Computed values

At the r2SCAN+rVV10 level, CHF3 on clean Rh(111) (coverage 1.01 per nm², intact) (remark: this method missed its lab check) shows an adsorption energy, defined as E(adsorbate/surface) − E(surface) − E(free adsorbate) of -0.30 eV.
At the rev-vdW-DF2 level, Zr(NMe2)4 adsorbed on Ru(0001), with a full layer of H in fcc hollows (coverage 0.99 per nm², intact) (remark: not checked against measurements; partly dissociated, with a bond stretched by over 18%; a bond of the surface opens) shows an adsorption energy, defined as E(adsorbate/surface) − E(surface) − E(free adsorbate) of -1.47 eV.
At the r2SCAN+rVV10//rev-vdW-DF2 level, SiO on Ni-terminated δ-Ni2Si(100), axes b < a < c (remark: the same calculation in rev-vdW-DF2 missed its lab check) shows an energy of adsorption (negative = exothermic) of -2.93 eV and an energy of formation from H2O(g), SiH4(g) and H2(g) of -1.17 eV.
At the rev-vdW-DF2//r2SCAN+rVV10 level, PH3 adsorbed on Si(100)-(2×1), with one F on each dimer atom (coverage 0.85 per nm², intact) (remark: not checked against measurements) shows an adsorption energy, defined as E(adsorbate/surface) − E(surface) − E(free adsorbate) of -0.29 eV.
According to RPBE//rev-vdW-DF2, MoCl5 adsorbed on Mo(110) already carrying 5.3 NH adsorbates per square nanometre (1.12 nm² cell) (remark: the same calculation in rev-vdW-DF2 missed its lab check on clean surfaces; the layer rearranges into a higher form than its reference, and a lower one may exist; an adsorbed state may be short-lived; it may split as it lands) has an energy of adsorption (negative = exothermic) of -3.67 eV and a change in adsorption energy relative to the clean surface (positive = weaker binding) of 0.42 eV.
At the HSE06-D3//r2SCAN+rVV10 level, MeSO3H adsorbed on 4H-SiC(0001), with one OH on each top Si atom (coverage 1.02 per nm², intact) (remark: not checked against measurements; an idealized termination) shows an adsorption energy, defined as E(adsorbate/surface) − E(surface) − E(free adsorbate) of -0.81 eV.
At the vdW-DF2 level, Ta(NMe2)5 adsorbed on TiN(111), with a full layer of O in the places of the next N, and H on one O in three (coverage 0.62 per nm², intact) (remark: not checked against measurements; an idealized termination; at best metastable, as a reacted form is lower in r2SCAN+rVV10) shows an adsorption energy, defined as E(adsorbate/surface) − E(surface) − E(free adsorbate) of -0.84 eV.
According to ωB97M-V//r2SCAN+rVV10, AlMe2Cl adsorbed on AlN(0001), with OH on three in four of the top Al atoms and H2O on the rest (coverage 1.00 per nm², intact) (remark: not checked against measurements; the slab has an unscreened polarization field; counts from the monomer, though the vapour can be largely dimers; the surface is metastable, as it has a lower form) has an adsorption energy, defined as E(adsorbate/surface) − E(surface) − E(free adsorbate) of -1.66 eV.
At the r2SCAN+rVV10 level, EtOH adsorbed on amorphous SiO2 with 2.1 OSiMe3 and 2.1 OH per nm² (coverage 0.69 per nm², intact) (remark: not checked against measurements; distant slab atoms move, so it may depend on the cell's size; one small patch, and a learned potential made the glass; the surface is metastable, as it has a lower form) shows an adsorption energy, defined as E(adsorbate/surface) − E(surface) − E(free adsorbate) of -0.82 eV.
At the rev-vdW-DF2//r2SCAN+rVV10 level, HCHO adsorbed on amorphous HfO2 with 6.7 OH per nm² (coverage 0.84 per nm², intact) (remark: not checked against measurements; one small patch, and a learned potential made the glass; at best metastable, as a reacted form is lower in r2SCAN+rVV10; a bond of the surface opens) shows an adsorption energy, defined as E(adsorbate/surface) − E(surface) − E(free adsorbate) of -0.80 eV.
At the rev-vdW-DF2 level, C2H6 on Co/Si-terminated CoSi(100) (remark: this method missed its lab check) shows an energy of adsorption (negative = exothermic) of -0.37 eV and a formation energy relative to CH4(g) and H2(g) of 0.35 eV.
At the optB88-vdW//rev-vdW-DF2 level, Al(N(CH3)2)2(acac) adsorbed on Al-terminated θ-CuAl2(001) (acac: acetylacetonate) (remark: the same calculation in rev-vdW-DF2 missed its lab check) shows an energy of adsorption (negative = exothermic) of -2.92 eV and an E_f [Al(s)/CH4(g)/H2O(g)/NH3(g)/H2(g) references] of 3.40 eV.
According to r2SCAN+rVV10//rev-vdW-DF2, SiI3N(CH3)2 adsorbed on Si-terminated tetragonal MoSi2(112) (remark: the same calculation in rev-vdW-DF2 missed its lab check) has an energy of adsorption (negative = exothermic) of -1.21 eV and a formation energy, gas references CH4, NH3, SiH4, HI and H2 of -1.74 eV.
At the ωB97M-V//r2SCAN+rVV10 level, Ru(EtCp)2 adsorbed on fluorinated monoclinic ZrO2(-111), with 18.0 F per nm² (coverage 0.75 per nm², intact) (remark: not checked against measurements; the surface is metastable, as it has a lower form) shows an adsorption energy, defined as E(adsorbate/surface) − E(surface) − E(free adsorbate) of -0.84 eV.
According to rev-vdW-DF2, TiCl4 adsorbed on Si/Ti-terminated C54-TiSi2(131) (axes a < b < c) (remark: this method missed its lab check) has an energy of adsorption (negative = exothermic) of -3.29 eV and a formation energy (reference species: Ti(s), HCl(g), H2(g)) of -8.09 eV.
According to ωB97M-V//r2SCAN+rVV10, O2 adsorbate on a clean amorphous InGaZnO4 substrate (coverage 0.86 per nm², intact) (remark: not checked against measurements; one small patch, and a learned potential made the glass) has an adsorption energy, defined as E(adsorbate/surface) − E(surface) − E(free adsorbate) of -0.23 eV.
At the rev-vdW-DF2//r2SCAN+rVV10 level, HfCp(NMe2)3 adsorbed on bare β-Ga2O3(010) (coverage 0.73 per nm², intact) (remark: not checked against measurements; partly dissociated, with a bond stretched by over 18%; the surface is metastable, as it has a lower form; a bond of the surface opens) shows an adsorption energy, defined as E(adsorbate/surface) − E(surface) − E(free adsorbate) of -3.44 eV.
At the RPBE//rev-vdW-DF2 level, AlCl3 adsorbate on RuAl(100), Al-terminated (remark: the same calculation in rev-vdW-DF2 missed its lab check) shows an energy of adsorption (negative = exothermic) of -1.67 eV and a formation energy (reference species: Al(s), HCl(g), H2(g)) of -4.56 eV.
At the ωB97M-V//r2SCAN+rVV10 level, SiH2 adsorbate on a substrate-free MoS2 monolayer (coverage 0.72 per nm², intact) (remark: not checked against measurements) shows an adsorption energy, defined as E(adsorbate/surface) − E(surface) − E(free adsorbate) of -0.85 eV.
At the ωB97M-V//r2SCAN+rVV10 level, AsH3 adsorbed on the β-Si3N4(0001) surface bearing 6.0 F and 6.0 NH groups per nm² (coverage 0.67 per nm², intact) (remark: not checked against measurements) shows an adsorption energy, defined as E(adsorbate/surface) − E(surface) − E(free adsorbate) of -0.31 eV.
According to r2SCAN+rVV10, SiMe2(NMe2)2 adsorbed on bare bixbyite In2O3(111) (coverage 0.56 per nm², intact) (remark: not checked against measurements) has an adsorption energy, defined as E(adsorbate/surface) − E(surface) − E(free adsorbate) of -1.86 eV.
At the optB88-vdW//rev-vdW-DF2 level, Ir(acac)(CO)2 adsorbed on Si-terminated IrSi(011) (axes b < a < c) (acac: acetylacetonate) (remark: the same calculation in rev-vdW-DF2 missed its lab check) shows an energy of adsorption (negative = exothermic) of -2.64 eV and a ΔE_form (ref. Ir(s), CH4(g), H2O(g), H2(g)) of 6.67 eV.
At the r2SCAN+rVV10 level, Ti(OiPr)4 adsorbed on bare Cu(111) (coverage 0.67 per nm², intact) (remark: this method missed its lab check) shows an adsorption energy, defined as E(adsorbate/surface) − E(surface) − E(free adsorbate) of -1.86 eV.
At the RPBE-D3//r2SCAN+rVV10 level, BCl3 adsorbed on bare wurtzite ZnO(10-10) (coverage 0.75 per nm², intact) (remark: not checked against measurements; at best metastable, as a reacted form is lower in r2SCAN+rVV10) shows an adsorption energy, defined as E(adsorbate/surface) − E(surface) − E(free adsorbate) of -2.27 eV.
At the ωB97M-V//r2SCAN+rVV10 level, HCl adsorbed on zinc-blende ZnS(110), with one H2S for each top Zn, a third of them split into SH and H (coverage 0.82 per nm², intact) (remark: not checked against measurements; the surface is metastable, as it has a lower form; at best metastable, as a reacted form is lower in r2SCAN+rVV10) shows an adsorption energy, defined as E(adsorbate/surface) − E(surface) − E(free adsorbate) of -0.34 eV.
At the ωB97M-V//r2SCAN+rVV10 level, Fe(CO)5 adsorbed on hydroxylated α-Al2O3(0001), with 15.3 bridging OH per nm² (coverage 0.73 per nm², intact) (remark: not checked against measurements) shows an adsorption energy, defined as E(adsorbate/surface) − E(surface) − E(free adsorbate) of -0.65 eV.
At the RPBE//rev-vdW-DF2 level, MoO2I2 adsorbate on Mo3Si(110), Si-terminated (remark: the same calculation in rev-vdW-DF2 missed its lab check) shows an energy of adsorption (negative = exothermic) of -1.78 eV and a ΔE_form (ref. Mo(s), HI(g), H2O(g), H2(g)) of -2.61 eV.
At the HSE06-D3//r2SCAN+rVV10 level, NH3 adsorbed on chlorinated rutile TiO2(110) with 2.6 terminal and 2.6 bridging Cl per nm² (coverage 0.87 per nm², intact) (remark: not checked against measurements; depends on the slab's thickness) shows an adsorption energy, defined as E(adsorbate/surface) − E(surface) − E(free adsorbate) of -1.63 eV.
According to ωB97M-V//r2SCAN+rVV10, pyrrole adsorbed on amorphous Si2N2O with 1.7 NH2, 3.4 OH and 3.4 NH per nm² (coverage 0.85 per nm², intact) (remark: not checked against measurements; one small patch, and a learned potential made the glass; the surface is metastable, as it has a lower form) has an adsorption energy, defined as E(adsorbate/surface) − E(surface) − E(free adsorbate) of -0.68 eV.
According to RPA@PBEsol//r2SCAN+rVV10, HfCl4 on GaN(0001) terminated by a 3:1 mix of OH and H2O on the top Ga atoms (coverage 0.95 per nm², intact) (remark: not checked against measurements; the slab has an unscreened polarization field; the surface is metastable, as it has a lower form; a bond of the surface opens) has an adsorption energy, defined as E(adsorbate/surface) − E(surface) − E(free adsorbate) of -1.95 eV.
At the RPBE-D3//r2SCAN+rVV10 level, HF adsorbed on graphite(0001) (coverage 0.77 per nm², intact) (remark: not checked against measurements) shows an adsorption energy, defined as E(adsorbate/surface) − E(surface) − E(free adsorbate) of -0.16 eV.
According to HSE06-D3//r2SCAN+rVV10, HfCp2Me2 adsorbed on Si0.5Ge0.5(100)-(2×1), with one H on each dimer atom (coverage 0.82 per nm², intact) (remark: not checked against measurements; one random arrangement of the alloy) has an adsorption energy, defined as E(adsorbate/surface) − E(surface) − E(free adsorbate) of -0.73 eV.